Q: What does PBEsol give for the point defect Cd_{Na} in RbNaS (P4/nmm, #129) (substituted fraction x = 1/8)?
A: The substitutional energy is 1.9 eV.

Task: estimate the PBEsol result for the point defect Al_{Fe} in Ba3CaFe2O9 (P-3m1, #164) (substituted fraction x = 1/4).
Answer: substitutional energy -1.7 eV

Q: What does PBEsol give for the point defect Zr_{Li} in alpha-Li2O (substituted fraction x = 1/32)?
A: The substitutional energy is 5.8 eV.

Task: estimate the PBEsol result for the point defect Mn_{Fe} (13-fold site) in Fe4Co2SnSi (P-4m2, #115) (substituted fraction x = 1/16).
Answer: substitutional energy 0.3 eV

Q: What does PBEsol give for the point defect Zr_{Bi} in YBiO3 (C2/c, #15) (substituted fraction x = 1/8)?
A: The substitutional energy is -4.5 eV.

Q: What does HSE06 give for the point defect Zr_{La} (8-fold site) in LaTaN2O (Pmc2_1, #26) (substituted fraction x = 1/8) (remark: doubtful: it includes the strain energy of another functional's geometry)?
A: The substitutional energy is 1.6 eV.

Q: What does r2SCAN give for the point defect Ca_{La} in LiLa2FeO6 (R-3, #148) (substituted fraction x = 1/8) (remark: not the ground state)?
A: The substitutional energy is 4.0 eV.

Q: What does PET-OMat-S (machine-learned potential) give for the point defect Bi_{Nb} in Li3LaNb4O12 (Im-3, #204) (substituted fraction x = 1/8)?
A: The substitutional energy is 4.1 eV.

Q: What does LDA give for the point defect I_{Te} (next to 1 Ag and 2 In) in AgIn5Te8 (P-42m, #111) (substituted fraction x = 1/16) (remark: doubtful: it includes the strain energy of another functional's geometry)?
A: The substitutional energy is -0.3 eV.

Q: What does r2SCAN give for the point defect Au_{Mg} in MgAg2GeO4 (I-4, #82) (substituted fraction x = 1/4)?
A: The substitutional energy is 7.1 eV.

Q: What does PBEsol give for the point defect In_{Ga} (4-fold site) in YRh2Ga2 (Cmme, #67) (substituted fraction x = 1/12)?
A: The substitutional energy is 0.7 eV.

Task: estimate the AM05 result for the point defect Ag_{Ir} in YIrAl4Si2 (P4/mmm, #123) (substituted fraction x = 1/4) (remark: doubtful: it includes the strain energy of another functional's geometry).
Answer: substitutional energy 3.0 eV

Task: estimate the WC result for the point defect Ni_{Pt} in pyrite-type PtP2 (substituted fraction x = 1/8) (remark: doubtful: it includes the strain energy of another functional's geometry).
Answer: substitutional energy 1.1 eV

Q: What does LDA give for the point defect Te_{As} in Ga6P4AsSb (Pm, #6) (substituted fraction x = 1/4) (remark: doubtful: it includes the strain energy of another functional's geometry)?
A: The substitutional energy is 1.0 eV.

Q: What does PBEsol give for the point defect Rb_{Ba} in BaPt3Cu2 (P6/mmm, #191) (substituted fraction x = 1/6) (remark: doubtful)?
A: The substitutional energy is 2.7 eV.

Q: What does HSE06 give for the point defect H_{O} (site 3 of 6) in δ′-SrSiO3 (P2_1/c, #14) (substituted fraction x = 1/24)?
A: The substitutional energy is 6.9 eV.